First-principles data

Crystal & Symmetry & Case & Method & a-axis κ$_{ph}$ within one 100 nm crystallite [W m-1 K-1] & Lattice thermal conductivity along the b axis within a single 100 nm grain [W m-1 K-1] & Grain-interior phonon thermal conductivity parallel to c at 100 nm grain size [W m-1 K-1] \\
\hline
MnPtGeO$_6$ & P$\bar{3}$1c & at 600 K & r2SCAN+U & 5.5 & 5.5 & 4.6 \\
Gd$_2$SiO$_4$Te & Pbcm & at 300 K & DFT (r2SCAN) & 1.9 & 2.6 & 1.6 \\
CaSnIrO6 & P-31c & at 300 K & DFT (r2SCAN) & 6.1 & 6.1 & 2.5 \\
tetragonal sodium aluminium hydride & - & at 300 K & DFT (r2SCAN) & 2.8 & 2.8 & 2.2 \\
Cu$_2$ZnSiTeSe$_3$ & Cm & at 300 K & DFT (r2SCAN) & 2.6 & 2.5 & 2.2 \\
SrIn2SnO6 & R-3 & at 300 K & DFT (r2SCAN) & 6.3 & 6.3 & 2.8 \\
LaSiP$_3$ & P2$_1$/c & at 300 K & DFT (r2SCAN) & 3.1 & 1.8 & 2.7 \\
BaMn$_2$Sb$_2$ & I4/mmm & at 300 K & r2SCAN+rVV10 & 2.3 & 2.3 & 1.2 \\